1. YSiGeNbO8 (space group I-4m2): r2SCAN volume 11.5 Å³/atom